{"formula": "Ti-Ru-Cu compound Ti₈Ru₃Cu₅", "sg": "P4mm, tetragonal", "xc": "GGA-PBEsol", "elastic stiffness c33 [GPa]": 211.1, "elastic stiffness c44 [GPa]": 85.17, "VRH Poisson's ratio": 0.327, "polycrystalline longitudinal sound velocity [km s⁻¹]": 5.755, "speed of sound (shear waves, polycrystal) [km s⁻¹]": 2.916, "ΘD (elastic) [K]": 403.4}
{"formula": "Sc-Cu-Al compound Sc₅Cu₄Al", "sg": "P4/mmm, tetragonal", "xc": "r²SCAN", "elastic stiffness c33 [GPa]": 128.9, "elastic stiffness c44 [GPa]": 61.35, "VRH Poisson's ratio": 0.287, "polycrystalline longitudinal sound velocity [km s⁻¹]": 5.638, "speed of sound (shear waves, polycrystal) [km s⁻¹]": 3.080, "ΘD (elastic) [K]": 394.2}
{"formula": "hafnium iridium copper silicide Hf₂Ir₃CuSi₄", "sg": "P4̄m2, tetragonal", "xc": "GGA-PBEsol", "elastic stiffness c33 [GPa]": 293.1, "elastic stiffness c44 [GPa]": 52.18, "VRH Poisson's ratio": 0.401, "polycrystalline longitudinal sound velocity [km s⁻¹]": 4.646, "speed of sound (shear waves, polycrystal) [km s⁻¹]": 1.889, "ΘD (elastic) [K]": 257.5}
{"formula": "gold aluminum indium oxide Au₂AlInO₄", "sg": "R3̄m, rhombohedral", "xc": "GGA-PBEsol", "elastic stiffness c33 [GPa]": 427.8, "elastic stiffness c44 [GPa]": 24.15, "VRH Poisson's ratio": 0.366, "polycrystalline longitudinal sound velocity [km s⁻¹]": 4.745, "speed of sound (shear waves, polycrystal) [km s⁻¹]": 2.179, "ΘD (elastic) [K]": 312.9}
{"formula": "Cs-Cd-Bi compound CsCd₄Bi₃", "sg": "P4/mmm, tetragonal", "xc": "GGA-PBEsol", "remark": "doubtful: it relaxed to a cell whose proportions differ from the given one's by over 8%", "elastic stiffness c33 [GPa]": 29.16, "elastic stiffness c44 [GPa]": 5.35, "VRH Poisson's ratio": 0.411, "polycrystalline longitudinal sound velocity [km s⁻¹]": 2.128, "speed of sound (shear waves, polycrystal) [km s⁻¹]": 0.827, "ΘD (elastic) [K]": 87.57}
{"formula": "PdCu5", "sg": "P-62m", "xc": "GGA-PBEsol", "elastic stiffness c33 [GPa]": 286.2, "elastic stiffness c44 [GPa]": 44.75, "VRH Poisson's ratio": 0.364, "polycrystalline longitudinal sound velocity [km s⁻¹]": 4.962, "speed of sound (shear waves, polycrystal) [km s⁻¹]": 2.295, "ΘD (elastic) [K]": 336.7}
{"formula": "La-Ni-Ga compound LaNi₂Ga", "sg": "P6₃/mmc, hexagonal", "xc": "GGA-PBEsol", "elastic stiffness c33 [GPa]": 124.4, "elastic stiffness c44 [GPa]": 24.70, "VRH Poisson's ratio": 0.323, "polycrystalline longitudinal sound velocity [km s⁻¹]": 4.307, "speed of sound (shear waves, polycrystal) [km s⁻¹]": 2.203, "ΘD (elastic) [K]": 282.1}
{"formula": "thallium scandium fluoride TlScF₆", "sg": "R3̄, rhombohedral", "xc": "GGA-PBEsol", "elastic stiffness c33 [GPa]": 44.67, "elastic stiffness c44 [GPa]": 26.25, "VRH Poisson's ratio": -0.001, "polycrystalline longitudinal sound velocity [km s⁻¹]": 2.660, "speed of sound (shear waves, polycrystal) [km s⁻¹]": 1.881, "ΘD (elastic) [K]": 239.2}
{"formula": "Ag8Ni", "sg": "I4/mmm", "xc": "GGA-PBEsol", "elastic stiffness c33 [GPa]": 152.8, "elastic stiffness c44 [GPa]": 61.57, "VRH Poisson's ratio": 0.362, "polycrystalline longitudinal sound velocity [km s⁻¹]": 4.090, "speed of sound (shear waves, polycrystal) [km s⁻¹]": 1.904, "ΘD (elastic) [K]": 253.6}
{"formula": "Zr₂V₄TaMoGe₄", "sg": "I4mm, tetragonal", "xc": "GGA-PBEsol", "elastic stiffness c33 [GPa]": 349.0, "elastic stiffness c44 [GPa]": 92.81, "VRH Poisson's ratio": 0.342, "polycrystalline longitudinal sound velocity [km s⁻¹]": 5.626, "speed of sound (shear waves, polycrystal) [km s⁻¹]": 2.757, "ΘD (elastic) [K]": 370.2}
{"formula": "Ta-Nb-Al compound Ta₂NbAl₅", "sg": "I4/mmm, tetragonal", "xc": "r²SCAN", "elastic stiffness c33 [GPa]": 206.3, "elastic stiffness c44 [GPa]": 112.9, "VRH Poisson's ratio": 0.281}
{"formula": "BaInTe2F", "sg": "P4/mmm", "xc": "GGA-PBEsol", "elastic stiffness c33 [GPa]": 91.48, "elastic stiffness c44 [GPa]": 17.61, "VRH Poisson's ratio": 0.329, "polycrystalline longitudinal sound velocity [km s⁻¹]": 3.440, "speed of sound (shear waves, polycrystal) [km s⁻¹]": 1.736, "ΘD (elastic) [K]": 187.9}
{"formula": "CdGeCl₆", "sg": "R3̄, rhombohedral", "case": "with the lattice vectors of CdSnCl₆", "xc": "r²SCAN", "elastic stiffness c33 [GPa]": 50.00, "elastic stiffness c44 [GPa]": 13.35, "VRH Poisson's ratio": 0.216, "polycrystalline longitudinal sound velocity [km s⁻¹]": 3.264, "speed of sound (shear waves, polycrystal) [km s⁻¹]": 1.964, "ΘD (elastic) [K]": 221.1}
{"formula": "Ta-Nb-Mo compound Ta₂NbMo₅", "sg": "I4/mmm, tetragonal", "xc": "GGA-PBEsol", "elastic stiffness c33 [GPa]": 445.5, "elastic stiffness c44 [GPa]": 91.79, "VRH Poisson's ratio": 0.312, "polycrystalline longitudinal sound velocity [km s⁻¹]": 5.732, "speed of sound (shear waves, polycrystal) [km s⁻¹]": 2.998, "ΘD (elastic) [K]": 395.8}
{"formula": "CsSbTe₂", "sg": "R3m, rhombohedral", "xc": "GGA-PBEsol", "elastic stiffness c33 [GPa]": 51.32, "elastic stiffness c44 [GPa]": 17.52, "VRH Poisson's ratio": 0.279, "polycrystalline longitudinal sound velocity [km s⁻¹]": 2.914, "speed of sound (shear waves, polycrystal) [km s⁻¹]": 1.613, "ΘD (elastic) [K]": 158.9}
{"formula": "zirconium telluride Zr₃Te", "sg": "I4̄, tetragonal", "xc": "r²SCAN", "elastic stiffness c33 [GPa]": 191.9, "elastic stiffness c44 [GPa]": 35.35, "VRH Poisson's ratio": 0.331, "polycrystalline longitudinal sound velocity [km s⁻¹]": 4.809, "speed of sound (shear waves, polycrystal) [km s⁻¹]": 2.416, "ΘD (elastic) [K]": 283.7}